## wurtzite AlN containing 16.7 at.% lanthanum relative to total cations, (0001) film at +2% biaxial strain, one quasi-random Al40La8N48 cell, uniform polarization reversal through the layered hexagonal structure
r²SCAN results
remark: the same calculation in r2SCAN+rVV10 missed its lab check; real films switch at far lower fields
E_c,int from the path's maximum slope, forward direction: 30.9 MV/cm
E_c (intrinsic, max. path slope, backward): 28.4 MV/cm

## wurtzite GaN containing 16.7 at.% scandium relative to total cations, (0001) film at -2% biaxial strain, one quasi-random Ga40Sc8N48 cell, uniform polarization reversal through the layered hexagonal structure
LDA results
remark: the same calculation in r2SCAN+rVV10 missed its lab check; real films switch at far lower fields
E_c,int from the path's maximum slope, forward direction: 44.0 MV/cm
E_c (intrinsic, max. path slope, backward): 44.9 MV/cm

## polar orthorhombic (Pca21) HfO2, (101) film at -1% biaxial strain, uniform polarization reversal with oxygen crossing the cation planes, through Pbcm
LDA results
remark: the same calculation in r2SCAN+rVV10 missed its lab check; real films switch at far lower fields
E_c,int from the path's maximum slope, forward direction: 17.5 MV/cm
E_c (intrinsic, max. path slope, backward): 17.5 MV/cm

## silicon-doped Pca2_1 ZrO2 (6.25% of cation sites) with the dopants filling neighbouring cation planes perpendicular to the polar c axis successively, stress-free, Zr30Si2O64 cell, uniform polarization reversal through the tetragonal structure
r²SCAN+rVV10 results
remark: this method missed its lab check; the path passes a structure below both polar states; real films switch at far lower fields
E_c,int from the path's maximum slope, forward direction: 30.4 MV/cm
E_c (intrinsic, max. path slope, backward): 16.7 MV/cm

## polar orthorhombic (Pca21) Hf0.5Zr0.5O2 with Ca on 3.12% of the cation sites and compensating vacancies on 1.56% of the O sites, stress-free, one quasi-random Zr16Hf15CaO63 cell, uniform polarization reversal through the tetragonal structure
r²SCAN results
remark: the same calculation in r2SCAN+rVV10 missed its lab check; real films switch at far lower fields
E_c,int from the path's maximum slope, forward direction: 10.0 MV/cm
E_c (intrinsic, max. path slope, backward): 8.9 MV/cm

## ZrO2:(Sc,Ta) in the polar Pca2₁ phase, on 6.25% and 6.25% of cation sites respectively, stress-free, one quasi-random Zr28Sc2Ta2O64 cell, uniform polarization reversal with the polar and spacer layers swapping roles
r²SCAN+rVV10 results
remark: this method missed its lab check; another path to the same state is lower; real films switch at far lower fields
E_c,int from the path's maximum slope, forward direction: 15.0 MV/cm
E_c (intrinsic, max. path slope, backward): 14.3 MV/cm

## polar orthorhombic (Pca21) ZrO2 with Nd on 6.25% of the cation sites and compensating vacancies on 1.56% of the O sites, stress-free, one quasi-random Zr30Nd2O63 cell, uniform polarization reversal through the tetragonal structure
LDA results
remark: the same calculation in r2SCAN+rVV10 missed its lab check; real films switch at far lower fields
E_c,int from the path's maximum slope, forward direction: 22.5 MV/cm
E_c (intrinsic, max. path slope, backward): 8.5 MV/cm

## wurtzite GaN containing 8.33 at.% scandium relative to total cations, stress-free, one quasi-random Ga44Sc4N48 cell, uniform polarization reversal through the layered hexagonal structure
LDA results
remark: the same calculation in r2SCAN+rVV10 missed its lab check; real films switch at far lower fields
E_c,int from the path's maximum slope, forward direction: 35.7 MV/cm
E_c (intrinsic, max. path slope, backward): 35.7 MV/cm

## Fe-substituted polar orthorhombic ZrO2 with Fe on 6.25% of cation sites and 1.56% of the O sites vacant to compensate it, stress-free, one quasi-random Zr30Fe2O63 cell, uniform polarization reversal with the polar and spacer layers swapping roles
LDA results
remark: the same calculation in r2SCAN+rVV10 missed its lab check; real films switch at far lower fields
E_c,int from the path's maximum slope, forward direction: 8.3 MV/cm
E_c (intrinsic, max. path slope, backward): 6.5 MV/cm

## HfO2:(Al,Nb) in the polar Pca2₁ phase, on 12.5% and 12.5% of cation sites respectively, stress-free, one quasi-random Hf24Al4Nb4O64 cell, uniform polarization reversal with oxygen crossing the cation planes, through Pbcm
LDA results
remark: the same calculation in r2SCAN+rVV10 missed its lab check; real films switch at far lower fields
E_c,int from the path's maximum slope, forward direction: 15.1 MV/cm
E_c (intrinsic, max. path slope, backward): 14.4 MV/cm

## Hf0.5Zr0.5O2:(Y,Ta) in the polar Pca2₁ phase, on 3.12% and 3.12% of cation sites respectively, stress-free, one quasi-random Hf15Zr15YTaO64 cell, uniform polarization reversal with oxygen crossing the cation planes, through Pbcm
LDA results
remark: the same calculation in r2SCAN+rVV10 missed its lab check; real films switch at far lower fields
E_c,int from the path's maximum slope, forward direction: 17.5 MV/cm
E_c (intrinsic, max. path slope, backward): 18.1 MV/cm

## wurtzite Al0.67Sc0.33N containing 8.33 at.% gadolinium relative to total cations, stress-free, one quasi-random Al28Sc16Gd4N48 cell, uniform polarization reversal through the layered hexagonal structure
LDA results
remark: the same calculation in r2SCAN+rVV10 missed its lab check; real films switch at far lower fields
E_c,int from the path's maximum slope, forward direction: 9.8 MV/cm
E_c (intrinsic, max. path slope, backward): 10.0 MV/cm